Simulation summary

crystal, space group, theory, result
Sc2Co3Pt, R-3m, r²SCAN, mean atomic volume 14.7 Å^3/atom
CoPt9In2, P4/mmm, r²SCAN, magnitude of the In quadrupole coupling constant 18.6 MHz; highest In NQR frequency 3.10 MHz
Rb2Pm2PaS6, C2/m, r2SCAN+rVV10, effective valence band density of states (300 K) 6.7e+20 per cm³; VB1–VB2 splitting in the spin channel of the VBM 2.23 eV; ΔE to VB top of opposite spin 2.29 eV
KEu(SO4)2, P-1, r2SCAN shifted to the HSE06 gap, direct absorption onset at α = 1 μm⁻¹ 2.78 eV; theoretical onset–gap separation (E_onset − E_gap) 0.04 eV; direct absorption onset at α = 10 μm⁻¹ 2.87 eV; direct absorption coefficient at 589 nm 0.00 per μm; photovoltaic efficiency limit of a 0.5 μm film from direct optical transitions 7.3 %
Ba2ScP2, Ibam, r2SCAN+rVV10, product of resistivity and electron mean free path along the least favourable axis 39.7 ×10⁻¹⁶ Ω m²
Ba2ZnO2F2, I4/mmm, r²SCAN, electron effective mass for density of states calculations 0.56 m_0; effective conduction band density of states (300 K) 1.1e+19 per cm³; energy separation between the two lowest conduction bands 0.43 eV; m_h* 0.73 m_0; hole DOS mass m_dh 2.1 m_0; effective valence band density of states (300 K) 7.5e+19 per cm³
PaPdPN, P4/nmm, r²SCAN, phosphorus 3p occupation number per atom 3.5; occupied P 3p band center relative to the Fermi level -3.79 eV; nitrogen 2p occupation number per atom 3.6; occupied N 2p band center relative to the Fermi level -3.80 eV
FeAu2, I4/mmm, r²SCAN, unscreened Drude plasma energy 5.47 eV; smallest eigenvalue of the unscreened plasma frequency tensor 3.92 eV; −ε_1/ε_2 at 633 nm 0.58; solar absorptance of an opaque sample 31 %; VLT (10 nm film) 24 %; spectral width of the hyperbolic regime 0.00 eV
SrCuMgF6, P-31c, r²SCAN, E above hull 49 meV/atom; cohesive energy E_c 4.67 eV atom⁻¹; crystal density 3.86 g/cm^3
Mg3IrCu2In3, P-62m, r²SCAN, unscreened Drude plasma energy 5.04 eV; smallest eigenvalue of the unscreened plasma frequency tensor 4.29 eV; energy of the lowest plasmon mode 12.57 eV; −ε_1/ε_2 at 633 nm 0.64; solar absorptance of an opaque sample 29 %; VLT (10 nm film) 21 %
Sr2Zn3SnGe4, P-4m2, r²SCAN, shortest Zn–Ge distance 2.50 Å; shortest Sn–Ge distance 2.72 Å; shortest Sr–Ge distance 3.35 Å
HfFe4B, P6/mmm, r²SCAN, theoretical electronic band gap 0.00 eV
Ag5SbSe4, Immm, r²SCAN, shortest Ag–Se distance 2.67 Å; shortest Sb–Se distance 2.89 Å
AgPdAsO6, P-31c, r²SCAN, Pugh's ratio B/G 2.22; P-wave velocity V_P 5.92 km s⁻¹; transverse wave speed c_T 3.14 km s⁻¹; mean sound speed 3.51 km s⁻¹; Debye temperature T_D 471 K; κ_min 1.4 W/(m·K)
Y6PN2S3, C2/m, r²SCAN, theoretical electronic band gap 0.00 eV
Ba4Eu4Zn3PtO15, P63mc, HSE06, theoretical electronic band gap 1.98 eV